Computed values

GaSb(110) surface without adsorbates, recoil ejection of Ga from the surface, kick along the outward normal to the Ga atom, which has 3 Ga-Sb bonds to the surface and lies 0.77 Å below the highest atom, 1.58 nm² cell at 0 K, one trajectory after a recoil of 5.505 eV by r²SCAN molecular dynamics => restoring force F acting on the recoiling Ga atom at 14.65 fs 1.79 eV/Å, restoring force F acting on the recoiling Ga atom at 27.32 fs 2.01 eV/Å, restoring force F acting on the recoiling Ga atom at 44.29 fs 0.80 eV/Å, restoring force F acting on the recoiling Ga atom at 62.57 fs 0.52 eV/Å, restoring force F acting on the recoiling Ga atom at 78.45 fs 0.73 eV/Å, restoring force F acting on the recoiling Ga atom at 98.88 fs 0.98 eV/Å